Computed values

- substitutional B on the Ta site in amorphous Ta39Al14N47, average over sites: PBEsol on r2SCAN geometries (remark: not checked against measurements; a learned potential made the glass; some hops don't start from their lowest state; sites were chosen for an easy hop of the host's atom) hopping barrier to a neighbouring vacant Ta site 0.80 eV
- NH3(ads) on Rh(100), slab area 1.16 × 10⁻¹⁴ cm² per cell: RPBE//rev-vdW-DF2 (remark: at best metastable in rev-vdW-DF2; a forced packing, past saturation) mean adsorption energy per adsorbate at 8.6 per nm² (negative values mean binding) 0.15 eV
- a-In-Ga-O (cation ratio In:Ga = 1:2), O atom (of a hydroxyl; neighbours Ga at 1.85 Å (which has 4 O), In at 2.15 Å (6 O); H at 0.974 Å; 0.97 Å from the defect) at interstitial H (charge +1; as a hydroxyl; nearest metals Ga at 2.4 Å, In at 2.6 Å, In at 2.7 Å, In at 3.0 Å and Ga at 3.1 Å): r2SCAN with half a core hole (remark: such values missed their lab check; a learned potential made the glass) O K-edge absorption onset shift relative to the same atom without the defect 2.34 eV, O K-edge XAS spectral centroid relative to that of the same atom in the absence of the defect 1.71 eV
- Ga2O3 in the amorphous phase, Ga atom (neighbours O at 1.91, 1.91, 1.95, 1.96, 1.98 and 2.29 Å; nearest metal Ga at 2.88 Å; 2.48 Å from the defect) at interstitial H (charge +1; as a hydroxyl; nearest metals Ga at 2.4 Å, Ga at 2.5 Å, Ga at 2.5 Å, Ga at 2.6 Å and Ga at 3.0 Å): DFT-r2SCAN (remark: not checked against measurements; a learned potential made the glass; without the cell's charged background, about 0.2 eV higher per unit of positive charge; with the core hole its sign may differ) Ga 1s binding energy shift without final-state effects, relative to the Ga average in the defect-free film -0.25 eV, initial-state ΔBE(Ga 1s) vs. the same atom without the defect 0.29 eV
- amorphous In-Ga oxide (In:Ga = 1:5), Ga atom (bonded to 4 O; 3.26 Å from the defect) at an O vacancy holding one H (charge -1; as H on metal; the missing O was bonded to 1 In and 2 Ga; nearest metals In at 1.8 Å, Ga at 2.0 Å, Ga at 2.2 Å, Ga at 3.3 Å and Ga at 3.5 Å): HSE06 on r2SCAN geometries (remark: such values missed their lab check; a learned potential made the glass; metals trap two of the electrons, and in HSE06 such forms are almost never as stable as charge +1) C_Q(⁷¹Ga) -20.6 MHz
- polar Pca2_1 Hf0.5Zr0.5O2(111) slab between the (0001) faces of two ruthenium electrodes shorted together, 6 cation planes thick, ordered alloy, hcp Ru strained to fit the film, abrupt single-domain model, polarization counted from cubic fluorite, with In in place of all the outermost cations and 1/2 O removed for each outermost cation at its top interface, polarized away from the top interface, at the interface that the polarization points toward: r2SCAN+rVV10 (remark: not checked against measurements) surface density of contacts between the film's O and the electrode's Ru 6.6 per nm², shortest distance from a film oxygen atom to an electrode ruthenium atom 2.04 Å, average O(film)–Ru(electrode) contact distance 2.09 Å, surface density of contacts between the film's Zr and the electrode's Ru 17.7 per nm², shortest distance from a film zirconium atom to an electrode ruthenium atom 2.99 Å, average Zr(film)–Ru(electrode) contact distance 3.43 Å
- wurtzite gallium nitride, pair made of a Fe atom occupying a Ga lattice site and a Si atom occupying a Ga lattice site, charge +1, spin 5/2, about C1 symmetry, nucleus: Ga with 4 N at 1.94 to 1.96 Å, 3.18 Å from the atom with the most spin: PBEsol on HSE06 geometries (remark: the isotropic part lacks core polarization) isotropic hf interaction constant a of ⁶⁹Ga 9.63 MHz, dipolar hyperfine coupling T(⁶⁹Ga) (A∥ = A_iso + 2T) 1.36 MHz
- aqueous-phase reaction of OH⁻ with SiH(SiH3)2-SiH3 (Si cluster model) that breaks the Si-Si bond, 2 additional explicit water molecules, 1 M etchant, associative mechanism: ωB97M-V/C-PCM//B3LYP-D4 (remark: this method missed its lab check) Gibbs energy change ΔG for forming the prereaction complex from the separated reactants at 25 °C 37.0 kJ/mol, Gibbs free energy of the first transition state (Si-O bond formation) relative to the separated reactants at 25 °C 30.0 kJ/mol, ΔG of the first intermediate (adduct) vs. separated reactants at 25 °C 9.3 kJ/mol, G(TS2) − G(separated reactants) for the Si–Si bond-breaking step at 25 °C 38.1 kJ/mol, ΔG(separated reactants → Int2) at 25 °C, with the bond cleaved and a new substituent on the central atom 23.3 kJ/mol, TS3 free energy referenced to the free reactants (H transfer, 25 °C) 26.5 kJ/mol
- rutile germanium dioxide (P4_2/mnm), Ag atom occupying a Ge lattice site, charge -1, spin 1, about D2h symmetry, nucleus: Ge with 6 O at 1.84 to 1.92 Å, 3.44 Å from the atom with the most spin, mean of 4 alike: DFT-HSE06 (remark: the isotropic part lacks core polarization) ⁷³Ge A-tensor principal component with the smallest absolute value 0.23 MHz, intermediate-magnitude principal value of the ⁷³Ge hyperfine tensor 0.55 MHz, largest-magnitude principal value of the ⁷³Ge hyperfine tensor 0.63 MHz
- polar Pca2_1 Hf0.5Zr0.5O2(001) slab between the O faces of two IrO2(100) electrodes shorted together, 10 cation planes thick, ordered alloy, rutile IrO2 strained to fit the film, abrupt single-domain model, polarization counted from cubic fluorite, planes counted from the interface that the polarization points away from: r2SCAN+rVV10 (remark: not checked against measurements; the film became distorted at an interface) mean Bader charge per cation in cation plane 7 2.67 e, mean Bader charge per cation in cation plane 8 2.67 e, mean Bader charge per cation in cation plane 9 2.66 e, mean Bader charge per cation in cation plane 10 2.63 e
- a-Ga-Zn-O (cation ratio Ga:Zn = 2:1), Zn atom (with a share of the trapped electrons; neighbours O at 2.00, 2.01 and 2.08 Å; nearest metal Zn at 2.39 Å; 2.55 Å from the defect) at interstitial H (charge -1; as a hydroxyl; nearest metals Ga at 2.4 Å, Zn at 2.5 Å, Zn at 3.1 Å, Ga at 3.1 Å and Zn at 3.2 Å): r2SCAN ΔSCF (remark: not checked against measurements; a learned potential made the glass; it may ionize in a larger cell; metals trap two of the electrons; without the cell's charged background, about 0.2 eV higher per unit of positive charge) E_B(Zn 2p) − ⟨E_B(Zn 2p, defect-free film)⟩ -0.69 eV
- hexagonal cadmium selenide (P6_3mc), I substituting for Se at the I2 intrinsic stacking fault on (0001), charge state +1, relative to its bulk site on the lower-energy side of the polar fault: HSE06 on r2SCAN geometries (VASP) (remark: not checked against measurements; uncertain by about 0.01 eV from the potential step across the fault) site energy E_site in cubic (ABC) stacking at a distance of 0.4 Å from the central plane of the fault in the anion-face direction 0.012 eV, site energy ΔE in a cubic stacking environment, 3.1 Å from the centre of the planar defect towards the cation-terminated face 0.043 eV, relative energy of the site in a hexagonally stacked layer 4.0 Å from the fault centre towards the anion-terminated face -0.004 eV